Computed values

rev-vdW-DF2 gives a sheet of tetragonal BiMoN3 [P4mm] (1L nanosheet) a cleavage energy of 2.04 J/m^2.
PBE+D3(BJ) predicts that a sheet of monoclinic SbSe4Ta [Cm] (1L nanosheet) has a cleavage energy of 0.45 J/m^2.